Simulation summary

1. HfFe4Pd in F-43m, neutral Pd-on-Hf antisite, 24-atom cell: r2SCAN density of states within about 0.4 eV of the Fermi energy 0.676 states/eV per atom, spin polarisation of the electronic states near the Fermi level -53.91 %, net magnetic moment of the simulation cell (spin only) 41.3 Bohr magnetons, max. atomic spin moment m$_{s}$ 2.764 Bohr magnetons
2. orthorhombic Ca-Mg-Rh compound CaMg$_{2}$Rh in Pnma, No. 62, Mg$_\text{Ca}^{0}$ center, 32 atoms per supercell: SCAN+rVV10 density of states within about 0.4 eV of the Fermi energy 0.450 states/eV per atom
3. paramontroseite vanadium dioxide: vdW-DF-cx density of states within about 0.4 eV of the Fermi energy 0.513 states/eV per atom, spin polarisation of the electronic states near the Fermi level 90.43 %, max. atomic spin moment m$_{s}$ 1.006 Bohr magnetons
4. tetragonal Ti-Ta-Ru compound TiTaRu$_{6}$ in P4/mmm, No. 123, C$_\text{i}^{0}$ center, 32 atoms per supercell: HSE06 density of states within about 0.4 eV of the Fermi energy 0.732 states/eV per atom
5. tetragonal strontium calcium iridium silicide (SrCaIr$_{2}$Si$_{2}$) in P4mm, No. 99, V$_\text{Ir}^{0}$ center, 24 atoms per supercell: optB88-vdW density of states within about 0.4 eV of the Fermi energy 0.518 states/eV per atom
6. TaCrMo4 in P2/m: r2SCAN density of states within about 0.4 eV of the Fermi energy 0.551 states/eV per atom, G$_{Hill}$ 113.2 GPa, Young's modulus E in the Hill approximation 295.9 GPa, Poisson's ratio (Hill) 0.307, isotropic aggregate V$_{P}$ 6.039 km s⁻¹, v$_{t}$ (polycrystal) 3.189 km s⁻¹
7. PtPd5As in P4/mmm: optB86b-vdW density of states within about 0.4 eV of the Fermi energy 0.863 states/eV per atom
8. tetragonal strontium copper nickel antimonide (Sr$_{2}$CuNi$_{3}$Sb$_{4}$) in P$\bar{4}$m2, No. 115, V$_\text{Ni}^{0}$ center (5-fold site), 30 atoms per supercell: r²SCAN+rVV10 density of states within about 0.4 eV of the Fermi energy 0.470 states/eV per atom